According to DFT-r2SCAN, ScCr2Ge2 in I4/mmm, No. 139 (-1% equibiaxial strain in (001)) has a density of states within about 0.2 eV of the Fermi level of 0.392 states/eV per atom, a largest spin moment on one atom of 3.070 μB, an energy relative to the unstrained cell of 1.861 meV/atom and a mean in-plane stress, positive in tension of -1.807 GPa. At the DFT-PBEsol level, Zr2C (dizirconium carbide) in P-3m1, No. 164 shows a density of states within about 0.2 eV of the Fermi level of 0.700 states/eV per atom, a mean Fermi velocity of 2.910 10⁵ m/s, a shear modulus (Hill average) of 53.79 GPa, a Young's modulus (Hill average) of 140.4 GPa, an elastic constant C11 of 288.8 GPa and an elastic constant C12 of 51.75 GPa. According to DFT (LDA), RuCuZn2 in R-3m, No. 166 has a density of states within about 0.2 eV of the Fermi level of 0.540 states/eV per atom and a mean Fermi velocity of 4.687 10⁵ m/s. According to BEEF-vdW, Ni5Cu2Au2 in Immm, No. 71 (+2% equibiaxial strain in (001)) has a density of states within about 0.2 eV of the Fermi level of 1.308 states/eV per atom, a spin polarisation near the Fermi level of -63.81 % and a largest spin moment on one atom of 0.370 μB. At the DFT (LDA) level, Ni5TlP in P4/mmm, No. 123 shows a density of states within about 0.2 eV of the Fermi level of 0.244 states/eV per atom. At the MN12-SX level, Mo3Cr2 in P4/mmm, No. 123 shows a density of states within about 0.2 eV of the Fermi level of 0.231 states/eV per atom. According to DFT (LDA), Ag4Zn3 in I4/mmm, No. 139 has a density of states within about 0.2 eV of the Fermi level of 0.244 states/eV per atom. At the DFT-HSE06 level, Ag3Al5 in Pmmm, No. 47 shows a density of states within about 0.2 eV of the Fermi level of 0.318 states/eV per atom. At the DFT-PBEsol level, Nb5V2 in I4/mmm, No. 139 (biaxially strained by -3.6% in the (001) plane, cell otherwise fixed) (remark: doubtful: the average over energy may be far from the value at the Fermi level itself, and can even change the other way) shows a density of states within about 0.2 eV of the Fermi level of 1.367 states/eV per atom. According to r2SCAN+rVV10, LiMgPdSn-type CrFeCoGe (-0.8% equibiaxial strain in (001)) has a density of states within about 0.2 eV of the Fermi level of 0.514 states/eV per atom, a mean Fermi velocity of 1.858 10⁵ m/s, a spin polarisation near the Fermi level of 93.68 %, a largest spin moment on one atom of 2.003 μB, an orbital moment of the most magnetic element of -0.012 μB and an energy relative to the unstrained cell of 0.668 meV/atom. At the DFT-PBEsol level, InBP2 in P3m1, No. 156 (-1.5% equibiaxial strain in (0001)) shows a density of states within about 0.2 eV of the Fermi level of 0.202 states/eV per atom, an energy relative to the unstrained cell of 4.483 meV/atom and a mean in-plane stress, positive in tension of -2.515 GPa. At the HSE12 level, CaIrAl4Si2 in P4/mmm, No. 123 (shear strain of +1.2% between the [100] and [001] directions) shows a density of states within about 0.2 eV of the Fermi level of 0.127 states/eV per atom. At the r2SCAN+D3(BJ)-ATM level, La2Cu2AlGa5 in Amm2 (+2.4% uniaxial strain along [001], other dimensions held) shows a density of states within about 0.2 eV of the Fermi level of 0.320 states/eV per atom, an energy relative to the unstrained cell of 4.957 meV/atom and a uniaxial stress, positive in tension of 3.268 GPa. At the DFT-PBEsol level, Sc3CoAg2 in P4/mmm, No. 123 shows a density of states within about 0.2 eV of the Fermi level of 0.830 states/eV per atom, a spin polarisation near the Fermi level of -0.98 %, a largest spin moment on one atom of 0.652 μB, a magnetocrystalline anisotropy (positive for an easy axis) of 0.006 meV/atom, a magnetocrystalline anisotropy per volume (positive for an easy axis) of 0.054 MJ/m³ and an orbital moment of the most magnetic element of 0.038 μB. At the OFR2 level, Ta5W3 in R32 (+1% uniaxial strain along [0001]) shows a density of states within about 0.2 eV of the Fermi level of 1.069 states/eV per atom. At the vdW-DF-cx level, CrOs3 in Pmmn, No. 59 shows a density of states within about 0.2 eV of the Fermi level of 0.794 states/eV per atom. According to DFT-HSE06, ZrScC4 in P6/mmm, No. 191 (keeping the ZrScB4 lattice) has a density of states within about 0.2 eV of the Fermi level of 0.280 states/eV per atom. According to DFT-r2SCAN, YPd2Al in P63/mmc has a density of states within about 0.2 eV of the Fermi level of 0.548 states/eV per atom, a shear modulus (Hill average) of 39.39 GPa, a Young's modulus (Hill average) of 105.8 GPa, an elastic constant C11 of 174.5 GPa, an elastic constant C12 of 99.01 GPa and an elastic constant C13 of 78.48 GPa. At the DFT-HSE06 level, Ti6CoPt in I4/mmm, No. 139 shows a density of states within about 0.2 eV of the Fermi level of 0.835 states/eV per atom. At the DFT-PBEsol level, Mg2Gd3In in Cmmm, No. 65 shows a density of states within about 0.2 eV of the Fermi level of 0.976 states/eV per atom, a spin polarisation near the Fermi level of -24.97 % and a largest spin moment on one atom of 6.930 μB. At the r2SCAN+SOC level, Li7Al in P-1, No. 2 shows a density of states within about 0.2 eV of the Fermi level of 0.362 states/eV per atom. At the DFT-HSE06 level, Ti6CSb in R-3, No. 148 shows a density of states within about 0.2 eV of the Fermi level of 0.354 states/eV per atom. At the DFT-PBEsol level, PbMoF6 in R-3m shows a density of states within about 0.2 eV of the Fermi level of 0.896 states/eV per atom, a spin polarisation near the Fermi level of 100 % and a largest spin moment on one atom of 1.046 μB. According to MS2, Fe5Co3PtNi in P4mm, No. 99 has a density of states within about 0.2 eV of the Fermi level of 0.687 states/eV per atom, a spin polarisation near the Fermi level of -58.52 % and a largest spin moment on one atom of 2.980 μB.